{"compound": "InGaZnO4 with an amorphous structure", "system": "O atom (bonded to 1 In, 1 Ga and 2 Zn; 3.53 Å from the defect) at an O vacancy holding one H (charge +1; as H on metal; the missing O was bonded to 1 In, 1 Ga and 1 Zn; nearest metals Ga at 2.0 Å, Zn at 2.0 Å, In at 2.5 Å, Zn at 3.2 Å and In at 3.4 Å)", "method": "r²SCAN", "remark": "not checked against measurements; a learned potential made the glass; without the cell's charged background, about 0.2 eV higher per unit of positive charge; with the core hole its sign may differ", "initial-state O 1s binding-energy shift (relative to its element's mean in the defect-free film) [eV]": 0.37, "initial-state O 1s binding-energy shift (relative to the same atom without the defect) [eV]": 0.28}